Calculated properties

* In3As2Sb (space group Cmc21), (110) surface, 13.0 Å film: r²SCAN average nearest-neighbor distance ⟨d_NN⟩ 2.651 Å, separation of the film's two opposite outermost atomic planes 12.85 Å, minimum distance between any two atoms 2.563 Å
* HgPb2S2I2(010) slab (space group No. 12), 11.1-Å-thick slab: HSE average nearest-neighbor distance ⟨d_NN⟩ 2.680 Å, separation of the film's two opposite outermost atomic planes 9.195 Å, minimum distance between any two atoms 2.333 Å
* NiCo5(10-10) slab (space group No. 189), 11.1-Å-thick slab: r²SCAN average nearest-neighbor distance ⟨d_NN⟩ 2.400 Å, separation of the film's two opposite outermost atomic planes 9.732 Å, minimum distance between any two atoms 2.370 Å
* Pd2SrSi2(100) slab (space group No. 139), 10.7-Å-thick slab: r²SCAN average nearest-neighbor distance ⟨d_NN⟩ 2.582 Å, separation of the film's two opposite outermost atomic planes 8.842 Å, minimum distance between any two atoms 2.385 Å
* AuTi6As2(10-10) slab (space group No. 189), 18.2-Å-thick slab: r²SCAN average nearest-neighbor distance ⟨d_NN⟩ 2.620 Å, separation of the film's two opposite outermost atomic planes 16.55 Å, minimum distance between any two atoms 2.564 Å
* RhMnSrGe2, (100) film, ~8 Å thick, outermost Mn replaced by Cu: GGA-PBEsol average nearest-neighbor distance ⟨d_NN⟩ 2.540 Å, thickness between the outermost atoms 6.418 Å, d_NN between a substituted site and the rest of the film 2.366 Å
* Ni2Co, (0001) film, ~12 Å thick ({111} of the parent cubic lattice), outermost Ni replaced by Cu: GGA-PBEsol average nearest-neighbor distance ⟨d_NN⟩ 2.431 Å, thickness between the outermost atoms 10.10 Å, d_NN between a substituted site and the rest of the film 2.508 Å
* Zn2Ni5As(100) slab (space group No. 139), 5.4-Å-thick slab: r²SCAN average nearest-neighbor distance ⟨d_NN⟩ 2.411 Å, separation of the film's two opposite outermost atomic planes 3.905 Å, minimum distance between any two atoms 2.353 Å
* Al2CuAgS4(100) slab (space group No. 121), 13.3-Å-thick slab: r²SCAN average nearest-neighbor distance ⟨d_NN⟩ 2.258 Å, separation of the film's two opposite outermost atomic planes 13.67 Å, minimum distance between any two atoms 2.077 Å
* Sn2Ag5Pd(11-20) slab (space group No. 156), 4.6-Å-thick slab: GGA-PBEsol average nearest-neighbor distance ⟨d_NN⟩ 2.720 Å, separation of the film's two opposite outermost atomic planes 3.636 Å, minimum distance between any two atoms 2.620 Å
* FeSnMgF6(100) slab (space group No. 5), 10.5-Å-thick slab: HSE average nearest-neighbor distance ⟨d_NN⟩ 2.005 Å, separation of the film's two opposite outermost atomic planes 9.755 Å, minimum distance between any two atoms 1.936 Å
* Ga2PtHf2(001) slab (space group No. 12), 8.6-Å-thick slab: r²SCAN average nearest-neighbor distance ⟨d_NN⟩ 2.624 Å, separation of the film's two opposite outermost atomic planes 7.097 Å, minimum distance between any two atoms 2.541 Å
* Cu2ScMg, (10-10) film, film thickness ~11 Å, plane indexed on the ordered lattice, Ag replacing the outermost Cu atoms: GGA-PBEsol average nearest-neighbor distance ⟨d_NN⟩ 2.571 Å, thickness between the outermost atoms 10.50 Å, d_NN between a substituted site and the rest of the film 2.674 Å
* GaZn3La4(11-20) slab (space group No. 166), 7.8-Å-thick slab: r²SCAN average nearest-neighbor distance ⟨d_NN⟩ 3.155 Å, minimum distance between any two atoms 3.116 Å
* MgOsO4 (space group Cmmm), (010) surface, 13.0 Å film: r²SCAN average nearest-neighbor distance ⟨d_NN⟩ 1.896 Å, separation of the film's two opposite outermost atomic planes 12.35 Å, minimum distance between any two atoms 1.793 Å
* Zr2BTe(11-20) slab (space group No. 194), 3.6-Å-thick slab: GGA-PBEsol average nearest-neighbor distance ⟨d_NN⟩ 2.422 Å, separation of the film's two opposite outermost atomic planes 3.590 Å, minimum distance between any two atoms 2.246 Å